DFT results

[r²SCAN] Ga2SSe2 (Imm2), +2% biaxial strain in the (001) plane, other dimensions held: mean distance to the nearest neighbour = 2.314 Å, shortest distance from S to its first shell of neighbours = 2.221 Å, longest distance from S to its first shell of neighbours = 2.221 Å
[HSE06] Rb₃AgBr₂ (I4/mmm), keeping the Cs₃AgBr₂ lattice: mean distance to the nearest neighbour = 3.601 Å, mean distance from the Rb site to its 6 nearest neighbours = 3.741 Å